DFT-HSE06 predicts that the (Ga_Al + Mg_Al) complex in θ-aluminium oxide (charge 0, spin 1/2, on the Al site with 4 O at a mean 1.77 Å and the Al site with 6 O at a mean 1.93 Å, about C1 symmetry, nucleus: O with 3 Al at 1.76 to 1.90 Å, 2.92 Å from the atom with the most spin) (remark: HSE06, which gave the structure, may spread the hole too far) has an atomic p spin population ρp (PAW sphere) of 0.035 electrons.